DFT results

| formula | case | functional | closest nonbonded contact between adsorbate Si and surface F [Å] | maximum adsorption-induced Si–Si bond length change [Å] | largest change in Si–H bond distance upon adsorption [Å] |
|---|---|---|---|---|---|
| Si2H6 adsorbed on the fluorinated α-Al2O3(0001) surface with a bridging F density of 15.3 nm⁻² | adsorbed without dissociation, 0.73/nm² | r²SCAN+rVV10 | 3.27 | 0.011 | -0.002 |